First-principles data

1. La3Y2LuSe3S3 (Cm): PET-MAD-S 1.6 (machine-learned potential) formation energy from the elements -2.2 eV/atom